{"formula": "tetragonal Sr2Mn2OSe2F2", "sg": "I4/mmm, #139", "case": "at T = 300 K", "xc": "r²SCAN", "intragranular κ_lat along the a axis (grain size 100 nm) [W/m-K]": 1.8, "grain-interior phonon thermal conductivity parallel to b at 100 nm grain size [W/m-K]": 1.8, "c-axis κph within one 100 nm crystallite [W/m-K]": 0.80}
{"formula": "Gd2TiO5", "sg": "Pnma", "case": "at 300 K", "xc": "r²SCAN", "intragranular κ_lat along the a axis (grain size 100 nm) [W/m-K]": 1.5, "grain-interior phonon thermal conductivity parallel to b at 100 nm grain size [W/m-K]": 2.5, "c-axis κph within one 100 nm crystallite [W/m-K]": 1.5}